- zirconium disilicide (ZrSi$_{2}$) (space group Cmcm, no. 63), interstitial Ar diffusion, equilibrium site Ar in place of an ejected Si, saddle of highest energy on the (010) in-plane path, Ar with 2 nearest Zr and 6 nearest Si, host Si moved off lattice sites: r2SCAN Bader charge on Ar -0.21 e, V$_{Bader}$(Ar) 16.8 Å^3